DFT results

Within r²SCAN, Re substituting for Mo at the Σ9 (114)[1-10] symmetric tilt grain boundary in bcc Mo (rhenium at an areal density of one atom per 0.21 nm² of interface, tensile loading normal to the interface at 0 K, no transverse strain allowed, 36-site bicrystal with a minimum width of 4.5 Å and interfaces 14 Å apart) (remark: not checked against measurements) is found to have a change in the ideal tensile strength from the clean boundary's of 16.8 %.
Within r²SCAN, the fcc Cu Σ5(210)[001] symmetric tilt grain boundary with substitutional Sb (antimony at an areal density of one atom per 0.14 nm² of interface, tensile loading normal to the interface at 0 K, no transverse strain allowed, 30-site bicrystal with a minimum width of 3.6 Å and interfaces 12 Å apart) (remark: not checked against measurements) is found to have a change in the ideal tensile strength from the clean boundary's of -28.6 %.